First-principles data

Within DFT-PBEsol, ThBi₂ (P4/nmm) (at 1 gigapascals) (remark: doubtful) is found to have a mean density of states in a window of roughly ±0.2 eV centred on EF of 0.407 states/eV per atom. Within GW (G0W0@PBEsol), Ga₂AlPAs₂ (Imm2) is found to have a calculated Eg of 1.92 eV. Within GFN1-xTB (tight binding), Ge4Si (Imma) (+1.5% biaxial strain in the (001) plane) is found to have a volume of 24.2 Å3/atom. HfW2TiO8 (Pm) (at 8 GPa) was studied in DFT-r2SCAN, where its lattice parameter a equals 4.757 Å, its lattice parameter b equals 2.911 Å, its cell length c equals 9.574 Å, its ρ equals 9.043 g/cm³, its average distance from each atom to its closest neighbor equals 1.958 Å and its mean distance between the tungsten site and the 6 closest atoms equals 2.015 Å. Within SevenNet-l3i5 (machine-learned potential), TaNbSe5 (P2/m) is found to have a volume of 29.2 Å3/atom. Within PW91, AuCu₂Bi₃ (P3̄m1) is found to have a volume of 23.5 Å3/atom. Within DFT-PBE, Zr₃TiSe₈ (Amm2) is found to have an E_f of -1.18 eV per atom. Within DFT-PBEsol, ScGaN2 (P3m1) is found to have a lowest ω_opt(Γ) (< 0 if imaginary) of 145.9 cm^-1 and an average electronic part of the relative permittivity of 6.605.